We ran r²SCAN with HSE06 band edges on a substitutional O impurity at the P site in Li₄SrP₂ (R3̄m, No. 166) (in the growth that favours it most) and found that its defect formation energy with EF halfway between the VBM and CBM is 1.18 eV.

We ran r²SCAN+rVV10 with HSE06 band edges on a substitutional O impurity at the N site in C₆H₄Ag₂N₈ (Pna2₁, No. 33) (site 4a at 0.15 0.28 0.47) and found that its charge-state transition level (+/0) referenced to the VBM is 0.87 eV, its charge-state transition level (+/0) under the CBM is 1.97 eV, its charge-state transition level (0/-) referenced to the VBM is 1.84 eV and its charge-state transition level (0/-) under the CBM is 1.01 eV.

We ran RPA+ on HSE06's orbitals on P migration by the interstitial mechanism in MgO (rock-salt, charge -1) (remark: this method missed its lab check) and found that its Em (3D) is 1.26 eV.

We ran HSE06 hybrid DFT on the (011) surface of KAsO3 (P212121) (ending in KO over KO and O, from the bulk band edges) and found that its electron affinity (EA) is 1.96 eV.

When the InSb₂S₄F(201̄) surface (C2/m, No. 12) (outermost layer F, subsurface In, from the bulk band edges) is calculated with HSE06 hybrid DFT, the E_vac − E_VBM is 6.56 eV.

When In on Si's site in Si2ON2 (Cmc21) (in the growth that favours it most) is calculated with r²SCAN with HSE06 band edges (remark: further charges may be stable), the E_f(q = 0, EF = E_VBM) is 4.62 eV and the E_f(q = -1, EF = E_VBM) is 6.07 eV.

When a Ge antisite on the Zn site in ilmenite-type ZnGeO₃ (R3̄, No. 148) is calculated with DD-RSH-CAM (remark: further charges may be stable), the charge-state transition level (2+/0) referenced to the VBM is 4.73 eV and the charge-state transition level (2+/0) under the CBM is 1.11 eV.

When the NaNb₃O₈(101) surface (Ibam, No. 72) (outermost layer a half-occupied layer of O, subsurface O, from the bulk band edges) is calculated with HSE06 hybrid DFT, the electron affinity (EA) is 5.08 eV.

When a S vacancy defect in InGaS₃ (Cmc2₁, No. 36) (site 4a at 0 0.06 0.71) is calculated with r²SCAN+rVV10 with HSE06 band edges (remark: further charges may be stable), the number of unpaired electrons (q = +2) is 0.00, the number of unpaired electrons (q = 0) is 0.00, the number of unpaired electrons (q = -1) is 1 and the number of unpaired electrons (q = -2) is 0.00.

When the Heusler Fe₂TiSi(110) surface (outermost layer Fe₂TiSi, subsurface Fe₂TiSi) is calculated with r2SCAN meta-GGA, the azimuthally averaged tensile surface stress is 3.6 N/m.

We ran DD-RSH-CAM on a La antisite on the Ga site in La₃GaO₆ (Cmc2₁, No. 36) and found that its charge-state transition level (+/0) referenced to the VBM is 1.74 eV, its charge-state transition level (+/0) under the CBM is 5.00 eV, its charge-state transition level (0/2-) referenced to the VBM is 5.61 eV, its charge-state transition level (0/2-) under the CBM is 1.13 eV, its charge-state transition level (2-/4-) referenced to the VBM is 5.78 eV and its charge-state transition level (2-/4-) under the CBM is 0.96 eV.

When a substitutional Li impurity at the Cd site in Na₆CdCl₈ (Fm3̄m, No. 225) is calculated with r²SCAN with HSE06 band edges, the charge-state transition level (+/0) referenced to the VBM is 0.24 eV, the charge-state transition level (+/0) under the CBM is 5.35 eV, the charge-state transition level (0/-) referenced to the VBM is 0.90 eV and the charge-state transition level (0/-) under the CBM is 4.70 eV.

We ran PBE0 on a pair made of a substitutional F impurity at the O site and a substitutional Si impurity at the Hf site in ordered Hf₀.₅Zr₀.₅O₂ (Pc, No. 7) (an ordered alloy) (remark: some electrons of F_O–Si_Hf(-2) may be the host's own) and found that its charge-state transition level (-/2-) referenced to the VBM is 5.49 eV.

We ran r2SCAN meta-GGA on a neutral O vacancy defect in Cd₂OS (I4̄2d, No. 122) (O-rich) and found that its formation energy E_f is 2.98 eV.

When the (10-13) surface of AlGeTe3 (P-31m) (ending in Te over Te, half a plane of Ge, Te, Al, Te and Te, from the bulk band edges) is calculated with HSE06 hybrid DFT, the electron affinity (EA) is 4.07 eV.

When the Sc₇GeS₅(001) surface (Cmcm, No. 63) (outermost layer S, subsurface Sc, S and Sc and, on the other side, outermost layer Sc, subsurface S) is calculated with r2SCAN meta-GGA, the surface energy γ̄ (mean of top and bottom surfaces) is 1.06 J/m^2 and the average tensile surface stress (τ11 + τ22)/2 is 0.8 N/m.

When a substitutional Li impurity at the Mg site in RbMgAsI₆ (P312, No. 149) is calculated with r²SCAN+rVV10 with HSE06 band edges (remark: further charges may be stable), the charge-state transition level (0/-) referenced to the VBM is 1.20 eV and the charge-state transition level (0/-) under the CBM is 2.02 eV.

When a randomly mixed alloy of AgAlₓGa₁₋ₓSe₂ (x = 0.5) (I4̄2d, No. 122) is calculated with r2SCAN meta-GGA, the volume per atom is 24.7 Å3/atom.

When the Mn₁₃Si₃(001) surface (P4mm, No. 99) (outermost layer Mn, subsurface 2 Si, Mn, 4 Mn and Mn) is calculated with r2SCAN meta-GGA, the WF is 3.96 eV.

We ran HSE06 hybrid DFT on a Si antisite on the Se site in SiSe₂ (P2₁/c, No. 14) (site 4e at 0.16 0.03 0.2) and found that its charge-state transition level (-/2-) referenced to the VBM is 2.62 eV and its charge-state transition level (-/2-) under the CBM is 0.46 eV.

We ran r²SCAN with HSE06 band edges on a substitutional N impurity at the O site in double perovskite Sr₂ScTaO₆ (P2₁/c, No. 14) (site 4e at 0.32 0.23 0.03) (remark: further charges may be stable) and found that its PL band width W(300 K) for electron capture by the 0 state is 0.70 eV.

We ran HSE06 hybrid DFT on the ZnSiSb₂(110) surface (I4̄2d, No. 122) (outermost layer ZnSiSb₂, subsurface ZnSiSb₂, from the bulk band edges) and found that its E_vac − E_VBM is 4.85 eV.

We ran r2SCAN meta-GGA on the (100) surface of Y3Ni6Ga2 (Im-3m) (ending in Y4Ni4 over 4 Ni) and found that its WF is 3.11 eV.

When a native Ag interstitial in 3R-AgInO₂ is calculated with HSE06 hybrid DFT, the charge-state transition level (+/0) referenced to the VBM is 1.56 eV and the charge-state transition level (+/0) under the CBM is 0.06 eV.